LDA gives BaPbHf2O6 (space group P4/mmm) (-3% biaxial strain in the (001) plane, other dimensions held) a total energy per atom referenced to zero strain of 41.48 meV per atom and an average in-plane stress (σ_xx + σ_yy)/2 (tensile > 0) of -17.38 GPa.
PBE predicts that an ultrathin sheet of BiSbTe₃ (+6% biaxial strain in its plane) has a total energy per atom referenced to zero strain of 45.27 meV per atom and an avg. in-plane σ_2D (tension > 0) of 3.338 N/m.